First-principles data

formula  theory  remark  result
cubic Ta(100) deposited on cubic PbSe(100)  r²SCAN+rVV10 with HSE06 band edges  this method failed a lab check: a barrier's change between two metals on one substrate  Φ<sub>Bp</sub> 0.313 eV
a-Al<sub>2</sub>Ti<sub>2</sub>O<sub>7</sub> gate dielectric on 4H-SiC  r²SCAN with hybrid band edges  a learned potential made the glass  valence band offset ΔE<sub>v</sub> (positive if lower in Al<sub>2</sub>Ti<sub>2</sub>O<sub>7</sub>) 2.45 eV
cubic Ag(100) deposited on cubic InSb(100)  r²SCAN+rVV10 with HSE06 band edges  this method failed a lab check: a barrier's change between two metals on one substrate  Φ<sub>Bp</sub> 0.0679 eV
a-HfO<sub>2</sub> with a Ru<sub>3</sub>Os metal gate  r²SCAN with HSE06 band edges  a learned potential made the glass; doubtful  Φ<sub>Bp</sub> 3.43 eV